1. reduced-density amorphous InGaZnO4 (ρ = 5.24 g cm⁻³), O atom (bonded to 2 In and 2 Zn at 1.94 to 2.17 Å), pristine, quenched model 3: LAK on r2SCAN geometries (remark: such values missed their lab check; a learned potential made the glass) electric quadrupole coupling constant C_Q of the O-17 nucleus 1.72 MHz